HSE06 gives Al substituting for Ga (5-fold site) in SrAu2Ga2 (Cmme) (1 in 12) a ΔE_sub of -0.20 eV.